| compound | case | method | remark | result |
|---|---|---|---|---|
| AlCl3 on aluminum-terminated RuAl(100) with a pre-existing acetylacetonate (acac) coverage of 2.5 per nm² | 1.61 nm² cell, acac: acetylacetonate | rev-vdW-DF2 | this method missed its lab check on clean surfaces; the clean surface's cell may differ in width; it binds differently on the clean surface | adsorption energy penalty vs. the clean surface (positive = weaker binding) -0.22 eV |
| initially unpassivated 4H-SiC(11-20) with 3.7 nm⁻² adsorbed S | 1.07 nm² cell | r2SCAN+rVV10 | - | Q_Bader (mean, before modification) of surface C that ends up bonded to 1 added S -2.76 e; ⟨q_Bader⟩ after modification, surface C coordinated by 1 added S -2.09 e; mean C–Si back-bond length before modification, for back bonds that stay intact, surface C bonded to 1 of the added S 1.793 Å; mean bond distance from surface C carrying 1 added S to its back-bonded Si neighbours, intact bonds, after modification 1.916 Å |